Simulation summary

Within r2SCAN, a Zn atom (bonded to 4 O; 3.81 Å from the defect) at an O vacancy holding two H (charge 0; as two H on metals; the missing O was bonded to 3 Ga; nearest metals Ga at 1.6 Å, Ga at 2.2 Å, Ga at 3.1 Å, Zn at 3.2 Å and Ga at 3.3 Å) in amorphous Ga-Zn oxide (Ga:Zn = 2:1) (remark: such values missed their lab check; a learned potential made the glass) is found to have an electric quadrupole interaction constant C_Q(⁶⁷Zn) of 21.8 MHz and an EFG asymmetry parameter η of 0.29.

Within HSE06 on r²SCAN geometries, a Zn atom (bonded to 4 O; 3.44 Å from the defect) at interstitial H (charge -1; as H on metal; nearest metals Zn at 1.7 Å, In at 2.0 Å, In at 2.8 Å, In at 3.0 Å and Zn at 3.1 Å) in a-InGaZnO (In:Ga:Zn = 5:1:6) (remark: such values missed their lab check; a learned potential made the glass; usually not the lowest form at this charge) is found to have an electric quadrupole interaction constant C_Q(⁶⁷Zn) of 17.5 MHz.

Within HSE06 on r²SCAN geometries, a Zn atom (bonded to 4 O; 3.73 Å from the defect) at an O vacancy (charge 0; the missing O was bonded to 1 In and 3 Zn; nearest metals In at 1.7 Å, Zn at 1.8 Å, Zn at 1.9 Å, Zn at 2.3 Å and Zn at 3.4 Å) in amorphous InZnO_x (In/Zn = 1/3) (remark: such values missed their lab check; a learned potential made the glass) is found to have an electric quadrupole interaction constant C_Q(⁶⁷Zn) of 29.2 MHz.

A Zn atom (bonded to 5 O; 2.91 Å from the defect) at an O vacancy holding one H (charge +1; as H on metal; the missing O was bonded to 2 Ga and 2 Zn; nearest metals Zn at 1.6 Å, Zn at 1.9 Å, Ga at 3.1 Å, Zn at 3.1 Å and Ga at 3.2 Å) in amorphous GaZnO_x (Ga/Zn = 1/1) was studied in HSE06 on r²SCAN geometries (remark: such values missed their lab check; a learned potential made the glass; includes a lasting rearrangement of the glass), where its electric quadrupole interaction constant C_Q(⁶⁷Zn) equals -17.0 MHz.

Within r2SCAN, a Zn atom (bonded to 3 O; to 4 O without the defect; 2.72 Å from the defect) at interstitial H (charge -1; as a hydroxyl; nearest metals In at 2.6 Å, In at 2.6 Å, Zn at 2.7 Å, In at 2.7 Å and Zn at 2.7 Å) in amorphous InZnO_x (In/Zn = 1/1) (remark: such values missed their lab check; a learned potential made the glass; the structure isn't a minimum in HSE06; it may ionize in a larger cell; metals trap two of the electrons, and in HSE06 such forms are almost never as stable as charge +1; includes a lasting rearrangement of the glass) is found to have an electric quadrupole interaction constant C_Q(⁶⁷Zn) of 49.9 MHz and an EFG asymmetry parameter η of 0.34.

A Zn atom (bonded to 4 O; 3.77 Å from the defect) at an O vacancy holding two H (charge 0; as two H on metals; the missing O was bonded to 2 Ga and 1 Zn; nearest metals Zn at 1.9 Å, Ga at 1.9 Å, Ga at 2.1 Å, Ga at 3.0 Å and Ga at 3.1 Å) in a-InGaZnO (In:Ga:Zn = 1:1:4) was studied in LAK on r²SCAN geometries (remark: such values missed their lab check; a learned potential made the glass; includes a lasting rearrangement of the glass), where its electric quadrupole interaction constant C_Q(⁶⁷Zn) equals 26.8 MHz.

Within r2SCAN, a Zn atom (bonded to 4 O; 3.59 Å from the defect) at an O vacancy holding one H (charge -1; as H on metal; the missing O was bonded to 4 In; nearest metals Ga at 1.7 Å, In at 1.7 Å, In at 1.8 Å, In at 3.2 Å and Zn at 3.6 Å) in a-InGaZnO (In:Ga:Zn = 4:1:1) (remark: such values missed their lab check; a learned potential made the glass; it may ionize in a larger cell; metals trap two of the electrons, and in HSE06 such forms are almost never as stable as charge +1) is found to have an electric quadrupole interaction constant C_Q(⁶⁷Zn) of -36.1 MHz and an EFG asymmetry parameter η of 0.86.

Within r2SCAN, a Zn atom (bonded to 4 O at 1.87 to 2.10 Å) in low-density amorphous InGaZnO$_4$ (4.75 g/cm³) (pristine, quenched model 3) (remark: such values missed their lab check; a learned potential made the glass) is found to have an electric quadrupole interaction constant C_Q(⁶⁷Zn) of -31.8 MHz and an EFG asymmetry parameter η of 0.48.